SG4 gives rhombohedral Ta2Co3Cu (space group R-3m) a density of electronic states g(E) within roughly 0.2 eV on either side of the Fermi level of 1.047 states/eV per atom.